First-principles data

Calculations on one He atom in amorphous-phase AlN (at the bottleneck found in one amorphous cell, encircled by 4 Al and 4 N atoms, centered 1.69 Å from the closest unperturbed network atom, He and Al making the closest contact at 1.80 Å) with r2SCAN+rVV10 (remark: not checked against measurements; a learned potential made the glass; bonds of the glass change; counted from a lower form of the glass) yield a bottleneck energy of the easiest permeation path through the glass, relative to the permeant in vacuum of 2.40 eV, a migration barrier from the lowest-energy site to the highest saddle point on the most favorable path through the glass of 1.86 eV and a zero-point contribution to the permeation barrier of 0.10 eV.
Calculations on the band of the O-H stretch of OH bonded to three Mg (6 modes per cell) at the reacting site before the step O-H* + MoO2Cl2 → O-MoO2Cl* + HCl on hydroxylated MgO(111), with 13.1 bridging OH per nm² (A_cell = 0.9 nm²) with rev-vdW-DF2 (remark: not checked against measurements) yield a per-cell infrared absorption intensity for light polarized normal to the surface of 9.2 km/mol.